Mn3GeC (space group I4/mcm) by PBEsol (remark: doubtful) => formation energy -0.21 eV per atom
Ta2Co3Au2 (space group R-3m) by LDA (remark: doubtful: it includes the strain energy of another functional's geometry) => formation energy -0.16 eV per atom
V₆Co₅Ir (space group #71) by PBEsol => formation energy -0.13 eV per atom
K₂ThAu₂Te₄ (space group #12) by PBEsol => formation energy -0.83 eV per atom
Sr2PbO4-type Cd₂SnO₄ by PBEsol => formation energy -1.39 eV per atom
Ga6AlBN4As4 (space group P1) by MS-PBEl (remark: doubtful: it includes the strain energy of another functional's geometry) => formation energy -0.10 eV per atom
ordered Nb₃In₀.₅Ga₀.₅ (space group #200) by PBEsol => formation energy -0.10 eV per atom
MoVS₄ (space group #8), 2D slab, 1-layer-thick film by rVV10 => formation energy -0.87 eV per atom
WMn2Ga (space group P4/mmm) by r2SCAN (remark: doubtful) => formation energy -0.01 eV per atom
ordered Ga₀.₄Al₀.₆ (space group #166) by r²SCAN+SOC (remark: doubtful: it includes the strain energy of another functional's geometry) => formation energy 0.07 eV per atom
Ta2Si (space group Pnma) by PET-OMat-S (machine-learned potential) => formation energy -0.51 eV per atom [expt.: Ta2Si (I4/mcm): formation enthalpy = -127 kJ/mol (298 K)]
NbPdGa (space group #107) by r2SCAN => formation energy -0.48 eV per atom
FeRh4ZnSnPb (space group I-4m2) by optB88-vdW (remark: doubtful: it includes the strain energy of another functional's geometry) => formation energy -0.17 eV per atom
ZnInAsSe (space group #160) by rVV10 (remark: doubtful: it includes the strain energy of another functional's geometry) => formation energy -0.39 eV per atom
RuCoNi (space group #107) by MACE-MPA-0 (machine-learned potential) => formation energy 0.14 eV per atom
Zr₃Ni₄SiGe₃ (space group #44) by PBEsol => formation energy -0.83 eV per atom